Calculated properties

Mg-doped 4H-SiC (P6₃mc, 1.3×10²¹ cm⁻³, 2.78% of C sites substituted) (periodic array of neutral dopants, site beside 4 Si (quasi-cubic), at the undoped r2SCAN lattice, site symmetry 1, no spin-orbit coupling) was studied in HSE06 on r2SCAN geometries (remark: not checked against measurements; another form is close in energy, and other methods may prefer it), where its calculated mean energy of the third-lowest impurity band in the gap (above the valence band edge) equals 3.35 eV, its calculated bottom of the third-lowest impurity band in the gap (above the valence band edge) equals 3.12 eV, its calculated top of the third-lowest impurity band in the gap (above the valence band edge) equals 3.64 eV, its filling of the third-lowest impurity band in the gap equals 0.0 %, its share on Mg of the third-lowest impurity band in the gap equals 5.0 % and its share on Mg's neighbors of the third-lowest impurity band in the gap equals 34 %.